Computed values

GaAsO4 (gallium arsenate) (space group C222_1) by HSE06 with independent particles → Abbe number from the HSE06 band structure 52.1, HSE06 high-frequency dielectric constant in the independent-particle approximation 2.63
HfSBr (space group R3m) by DFT (LDA) → elastic shear modulus 26 GPa, tensile modulus 65 GPa
In4SbP3 (space group P-43m) by DFT-HSE06 → computed minimum vertical gap between the valence and conduction bands 0.67 eV, bandgap calculated with spin–orbit coupling (SOC) 0.56 eV
Y3SiO (space group Pnma) by DFT-r2SCAN → bulk modulus K 88 GPa
LiCa3Ni (space group Pnma), spin-orbit: if heavy by r²SCAN with the coupling to phonons → Sommerfeld coefficient γ (r2SCAN, SOC-corrected where applicable) 7.24 mJ/(mol K²)
ZnTe (space group F-43m), temperature: 900, bands: hse06, doping: 20 by Boltzmann transport at a constant relaxation time (r²SCAN's bands fitted to HSE06's, with spin-orbit coupling) → Seebeck coefficient at 900 K and a hole concentration of 10²⁰ cm⁻³ in the constant relaxation time approximation 218 μV/K, conductivity effective mass at a hole concentration of 10²⁰ cm⁻³ and 900 K 0.53 mₑ, p-type N_v*K* at 900 K and a carrier density of 10²⁰ cm⁻³ 1.9, p-type power factor maximised over carrier concentration at 900 K for a 10 fs scattering time 30.8 μW/(cm K²), peak thermoelectric power factor (PF) for holes along the most favourable axis at 900 K with a constant relaxation time of 10 fs 30.8 μW/(cm K²), best-to-worst-axis S²σ ratio at 900 K, at the hole concentration that maximizes the best-axis S²σ 1.0
rock-salt calcium oxide (space group Fm-3m) by r²SCANh → total magnetic moment per atom 0.00 μB per atom
AgHgAsO4 (space group Cmcm), (110) facet by DFT-r2SCAN → specific surface energy 0.75 J m⁻²
BaSi6N8 (space group Imm2) by r²SCAN, at 300 K with vibrations → r2SCAN volume at 300 K including vibrational effects 12.08 A^3/atom
LaPd6Cu6 (space group Immm) by DFT-r2SCAN → mean atomic volume 14.6 A^3/atom
Pr4N3 (space group R-3m) by DFT-PBEsol → formation energy per atom -1.19 eV/atom
MnAsO4 (manganese(III) arsenate) (space group P2_1/c) by r²SCAN+U → maximum local magnetic moment 3.32 μB, J_s 0.65 T, energy advantage of parallel spin alignment over the best alternative arrangement 3 meV per magnetic atom
FeCrTeO6 (space group P-421m), temperature: 300 by Boltzmann equation in r²SCAN → average frequency-normalised phonon linewidth at 300 K (Boltzmann transport, r2SCAN) 1.00 %, coherence fraction κ_C/(κ_P + κ_C) at 300 K from r2SCAN BTE calculations 1.92 %
Ti10Ga3As3 (space group P-62m) by DFT-r2SCAN → formation energy per atom -0.76 eV/atom
CaAg10Zn2 (space group Fmmm) by DFT-r2SCAN → elastic shear modulus 25 GPa, tensile modulus 68 GPa
CsPN2 (space group C2/c) by strained cells' stresses (r²SCAN) → longitudinal modulus C_L as entered in AMSET 66 GPa
Li(C2H3N)(BF4) (space group P2_1/c) by DFT-r2SCAN → formation energy per atom -1.60 eV/atom
Sr2Sc2O5 (space group Ima2) by DFT-HSE06 → total magnetic moment per atom 0.00 μB per atom
ScFeGe (space group P-62m) by DFT-r2SCAN → mean atomic volume 16.4 A^3/atom
Tc2N (space group P63/mmc) by DFT-r2SCAN → elastic shear modulus 181 GPa, tensile modulus 466 GPa
Cu2Al2TeS3 (space group C2) by DD-r²SCANH with spin-orbit coupling → computed VBM–CBM gap 2.61 eV
Sr2Zn3 (space group Cmcm) by DFT-r2SCAN → minimum over directions of the phonon-limited resistivity ρ at 300 K (r2SCAN, with SOC correction if any) 27.67 μΩ-cm
YRh3Si2 (space group Imma) by DFT-r2SCAN → elastic shear modulus 103 GPa, tensile modulus 262 GPa
Mg6Au (space group Cmcm), (100) facet by DFT-r2SCAN → specific surface energy 0.87 J m⁻²
Sr3Ag2 (space group R-3) by r²SCAN+rVV10 → current spin polarization P (majority minus minority) 0.00 %, r.m.s. velocity on the Fermi surface 3.57 10⁵ m/s, minimum plasma energy ħω_p over all directions 2.22 eV, ρ_0λ 31.7 10⁻¹⁶ Ω m², (ρλ)_min (best transport axis) 25.7 10⁻¹⁶ Ω m², resistivity scaling figure of merit ρ_0 × λ (worst axis) 35.9 10⁻¹⁶ Ω m²
Y2Pt2O7 (space group Fd-3m), gap: HSE06, wavelength: 275, thickness: 500 by r²SCAN with independent particles and HSE06's gap, at long wavelengths → static refractive index in the independent-particle approximation 2.34, long-wavelength birefringence in the independent-particle approximation 0.000
InSb3Se6 (space group R3m) by AMSET without the carriers' screening of phonons (r²SCAN's bands fitted to HSE06's, with spin-orbit coupling) → electron mobility at 600 K (AMSET) 103 cm²/(V s), AMSET-calculated power factor (PF) at 600 K, maximised over electron concentration 12.0 μW/(cm K²), Seebeck coefficient calculated with AMSET at 600 K and an electron concentration of 10¹⁹ cm⁻³ -194 μV/K, maximum n-type thermoelectric figure of merit at 600 K for an assumed κ_L 0.31, AMSET-calculated n-type mobility at 600 K along the axis with the second-highest mobility 127 cm²/(V s), Fröhlich scattering rate for electrons in the pristine material at 600 K 71.7 per ps
BaSeO3 (barium selenite) (space group P2_1/m) by HSE06, on the structure from r²SCAN+rVV10 → electronic contribution to the relative permittivity at the HSE06 level 3.14
GaZr4N3 (space group P6_3/mmc) by DFT-r2SCAN → bulk modulus K 194 GPa
AgZn2AlTe4 (space group I-42m) by DFT-r2SCAN → computed VBM–CBM gap 1.58 eV
Cd2ZnSe3 (space group Imm2), temperature: 300, mass of: Zn, mass: 200.6 by Boltzmann equation in r²SCAN+rVV10, with Zn's mass set to 200.6 → relative coherence contribution to the lattice thermal conductivity at 300 K (BTE, r2SCAN, one element's mass changed) 1.52 %, relative weight of four-phonon processes in the scattering of heat-conducting phonons at 300 K after changing the mass of one atomic species (r2SCAN Boltzmann transport) 33.1 %, mean free path above which phonons carry half of the heat at 300 K (Boltzmann transport equation, r²SCAN, altered mass for one element) 138.5 nm, BTE-calculated LTC along the a axis at 300 K using r2SCAN with one element assigned a different mass 6.26 W/(m K), b-axis lattice thermal conductivity at 300 K (BTE, r2SCAN) with the atomic mass of one element changed 5.52 W/(m K), r²SCAN Boltzmann transport lattice thermal conductivity κ_lat along c at 300 K with an artificial mass for one element 5.48 W/(m K)
K2Dy(CO3)(PO4) (space group P2_1/m) by DFT-r2SCAN → calculated density 3.30 g/cm³, formation energy ΔE_cp relative to the most competing phases 56 meV per atom